Calculated properties

[LDA (VWN)] ordered CdSe0.5S0.5 (P-4m2) (remark: doubtful: it includes the strain energy of another functional's geometry): formation energy referenced to the F-43m phases of CdS and CdSe = 5.591 meV/atom